First-principles data

formula; symmetry; functional; result
Sr2Zn15In2; R-3m, #166; DFT (r2SCAN); states at the Fermi level 0.22 per eV per atom
KAsIF3; P-1, #2; DFT (r2SCAN); "hole mass (at 23° from a) 2.4 m_e; hole mass (at 8° from b) 4.6 m_e"
RhIrGa2; Fm-3m; DFT (r2SCAN); states at the Fermi level 0.39 per eV per atom
Ni(UO2)2(PO4)2·12H2O; P-1, #2; r2SCAN+U+rVV10; "elastic constant (C44) 10.6 GPa; elastic constant (C55) 10.9 GPa; elastic constant (C66) 13.1 GPa; elastic constant (C14) 1.5 GPa; elastic constant (C15) -1.0 GPa; elastic constant (C16) -4.4 GPa"
MgNiF4; I41md; r2SCAN+U; net magnetic moment 0.00 μB/atom
HfNb2In; Imm2; DFT (r2SCAN); "interband ε2 (0.5 eV) 71; interband ε2 (0.75 eV) 42; interband ε2 (1 eV) 38; interband ε2 (1.25 eV) 34; interband ε2 (1.5 eV) 35; interband ε2 (2 eV) 20"
LiBaPuTe3; Cmcm, #63; r2SCAN+rVV10; "electron density of states mass 18 m_e; effective density of conduction states at 300 K 1.9e+21 per cm³; distance to the next conduction band of its spin 0.00 eV; hole mass 0.85 m_e; hole density of states mass 0.91 m_e; effective density of valence states at 300 K 2.2e+19 per cm³"
Y2CuGe6; Amm2, #38; DFT (r2SCAN); "absorption of a small sphere in water (400 to 700 nm) 13 μm²/μm³; absorption of a small sphere in water (700 to 1350 nm) 3.5 μm²/μm³"